Calculated properties

Crystal	Case	Method	Remark	Vertical +1 → 0 trap level referenced to the VBM of 4H-SiC [eV]	Franck-Condon shift in the final state of the +1 → 0 charge transition [eV]	Mass-weighted structural difference between the equilibrium geometries in charge states +1 and 0 [amu^½ Å]
C_Si defect near the SiO2/4H-SiC interface, polar-face model 3	amorphous SiO2 on 4H-SiC(0001) (Si face), interface no. 1, 4.1 Å from the interface into the SiO2, site with 4 O nearest neighbours	hybrid DFT (HSE06)	one site in one model; one charge is only metastable; includes a wider rearrangement of the stack; this method missed its lab check; includes rebonding	1.10	2.31	15.5